Simulation summary

Formula; Symmetry; Case; Theory; Remark; Net spin on the atom (in its Voronoi cell) [electrons]
monoclinic HfO₂; -; scandium substitutional on hafnium paired with a hydrogen interstitial defect (Sc_Hf–Hᵢ), charge -1, spin 1/2, about C1 symmetry, nucleus: Hf with 7 O at 2.04 to 2.26 Å, 5.79 Å from the atom with the most spin; PBEsol on HSE06 geometries; this charge is never the stable one; 0.015
3C-SiC; F-43m; Mn on Si's site, 3C polytype, charge -2, spin 5/2, about Td symmetry, nucleus: Mn with 4 C at 2.06 Å, part of the defect and with the most spin; DD-PBE0 on HSE06 geometries; -; 4.110